According to r²SCAN+rVV10, tetragonal SnO2(100) deposited on cubic AgSbF6(100) has an interface separation energy of 0.425 J/m², a d_min (film–substrate) of 2.13 Å and an interface dipole of -0.184 eV.
According to r²SCAN+rVV10, orthorhombic PdSi(111) deposited on trigonal PtSe2(0001) has an interface separation energy of 0.997 J/m², a d_min (film–substrate) of 2.41 Å and a ΔΦ (film relative to the substrate) of -0.486 eV.
According to r²SCAN+rVV10, rhombohedral NaYS2(0001) deposited on rhombohedral RbDyS2(0001) has an interface separation energy of 1.12 J/m², a d_min (film–substrate) of 3.06 Å and an interface dipole of 1.70 eV.
According to r²SCAN+rVV10, cubic RbCl(100) deposited on hexagonal MoTe2(0001) has an interface separation energy of 0.212 J/m², a d_min (film–substrate) of 3.74 Å and an interface dipole of -0.294 eV.
At the r²SCAN+rVV10 level, cubic TiN(100) deposited on tetragonal BaZrN2(001), coincidence cell 2 (remark: this method failed a lab check: work of separation) shows an interface separation energy of 0.625 J/m².
At the r²SCAN+rVV10 level, cubic Al(111) deposited on hexagonal TlInS2(0001) (remark: this method failed a lab check: work of separation) shows an interface separation energy of 0.348 J/m².
According to r²SCAN+rVV10, cubic TbMg(110) deposited on cubic Cu(110), coincidence cell 3 has an interface separation energy of 2.78 J/m², a d_min (film–substrate) of 2.53 Å and a ΔΦ (film relative to the substrate) of -0.821 eV.
At the r²SCAN+rVV10 level, cubic ErMg(110) deposited on orthorhombic Sr2GeSe4(100) (remark: this method failed a lab check: work of separation) shows an interface separation energy of 2.02 J/m².
According to r²SCAN+rVV10, orthorhombic BiTaO4(010) deposited on tetragonal SnO2(101) has an interface separation energy of 1.04 J/m², a d_min (film–substrate) of 2.18 Å and an interface dipole of -2.70 eV.
At the r²SCAN+rVV10 level, rhombohedral NaTlO2(10-14) deposited on hexagonal WSe2(0001) shows an interface separation energy of 0.373 J/m², a d_min (film–substrate) of 3.26 Å and an interface dipole of -0.0748 eV.
At the r²SCAN+rVV10 level, I41/a SrWO4(001) on P63mc ZnO(11-20) shows an interface separation energy of 1.29 J/m², a d_min (film–substrate) of 1.98 Å and an interface dipole of 0.0635 eV.
According to r²SCAN+rVV10, hexagonal Tl(10-10) deposited on tetragonal In(101) has an interface separation energy of 0.884 J/m², a d_min (film–substrate) of 3.02 Å and a ΔΦ (film relative to the substrate) of -0.386 eV.
At the r²SCAN+rVV10 level, Pnma Sb2S3(100) on Fm-3m Mg2Si(110), fit 2 shows an interface separation energy of 0.864 J/m², a d_min (film–substrate) of 2.20 Å and an interface dipole of 0.933 eV.
According to r²SCAN+rVV10, cubic ZnRh2O4(111) deposited on hexagonal WSe2(0001) has an interface separation energy of 1.05 J/m², a d_min (film–substrate) of 2.38 Å and an interface dipole of -0.517 eV.
According to r²SCAN+rVV10, tetragonal In(101) deposited on cubic Co2MnAl(100) has an interface separation energy of 2.72 J/m², a d_min (film–substrate) of 2.57 Å and a ΔΦ (film relative to the substrate) of -0.344 eV.
According to r²SCAN+rVV10, rhombohedral Al2O3(0001) deposited on tetragonal LaCuOS(101) has an interface separation energy of 1.80 J/m², a d_min (film–substrate) of 1.75 Å and an interface dipole of 0.0418 eV.
At the r²SCAN+rVV10 level, tetragonal Cr5B3(101) deposited on tetragonal Zr3Ge(100) shows an interface separation energy of 4.88 J/m², a d_min (film–substrate) of 2.36 Å and a ΔΦ (film relative to the substrate) of 1.37 eV.
According to r²SCAN+rVV10, cubic AgI(110) deposited on tetragonal CuGaSe2(110) has an interface separation energy of 0.301 J/m², a d_min (film–substrate) of 2.61 Å and an interface dipole of 0.0858 eV.
According to r²SCAN+rVV10, Cmcm ScGe(111) on Pnma GdScO3(100), fit 2 (remark: this method failed a lab check: work of separation) has an interface separation energy of 1.38 J/m².
At the r²SCAN+rVV10 level, orthorhombic CaBr2(010) deposited on cubic BaSnO3(100), coincidence cell 2 shows an interface separation energy of 1.18 J/m², a d_min (film–substrate) of 2.46 Å and an interface dipole of 3.15 eV.
According to r²SCAN+rVV10, cubic CaO(100) deposited on cubic Ca3PN(110), coincidence cell 2 has an interface separation energy of 0.626 J/m², a d_min (film–substrate) of 2.30 Å and an interface dipole of -0.449 eV.
According to r²SCAN+rVV10, P63/mmc C(0001) on P-4m2 AlInAs2(100) [zincblende (110)] (remark: this method failed a lab check: work of separation) has an interface separation energy of 0.249 J/m².
According to r²SCAN+rVV10, cubic YSb(100) deposited on tetragonal CuAl2(101), coincidence cell 3 has an interface separation energy of 1.23 J/m², a d_min (film–substrate) of 2.62 Å and a ΔΦ (film relative to the substrate) of -0.594 eV.
At the r²SCAN+rVV10 level, monoclinic As2Te3(100) deposited on orthorhombic BaTiO3(100) shows an interface separation energy of 0.309 J/m², a d_min (film–substrate) of 2.86 Å and an interface dipole of -0.542 eV.